DFT results

Calculations on orthorhombic Zr3Co3Zn2Hg (Amm2, No. 38) ((001) plane strained biaxially by -1.5%) with DFT-r2SCAN yield a net magnetic moment μ of 0.22 μB/atom. Calculations on hexagonal MnSe (P63/mmc, No. 194) (moments aligned ↑↑↓↓) with HISS yield a net magnetic moment μ of 0.00 μB/atom. Calculations on Sc4CoAg3 (P4/mmm) (+2.4% uniaxial strain along [001]) with DFT-PBEsol yield a net magnetic moment μ of 0.04 μB/atom. With DFT-r2SCAN, we obtain for cubic MgCo6GaC2 (Fm-3m, No. 225) (uniaxial strain ε = -1.5% along [111]) a net magnetic moment μ of 0.52 μB/atom. With DFT-HSE06, we obtain for ScTi2AsO6 (R3) a net magnetic moment μ of 0.20 μB/atom. Calculations on rhombohedral NiGeO3 (R-3, No. 148) (R-3-type order, 25% pairs of dissimilar atoms) with DFT-HSE06 yield a net magnetic moment μ of 0.40 μB/atom. Calculations on monoclinic Rb4IrS4 (C2/m, No. 12) with optB88-vdW (remark: not the ground state) yield a net magnetic moment μ of 0.33 μB/atom. Calculations on tetragonal MgCo2Cd (P4/mmm, No. 123) with mBEEF (remark: not the ground state) yield a net magnetic moment μ of 0.81 μB/atom. Calculations on CdI2-type VTe2 (uniaxial strain ε = +1% along [0001]) with rev-vdW-DF2 yield a net magnetic moment μ of 0.25 μB/atom. With DFT-PBEsol, we obtain for hexagonal MnAl6Pb2 (P-62m, No. 189) a net magnetic moment μ of 0.06 μB/atom. With DFT-HSE06, we obtain for rhombohedral TlInMnSnI6 (R3, No. 146) a net magnetic moment μ of 0.50 μB/atom. With DFT-HSE06, we obtain for monoclinic MoPO5 (C2/c, No. 15) (under 4 GPa) a net magnetic moment μ of 0.14 μB/atom.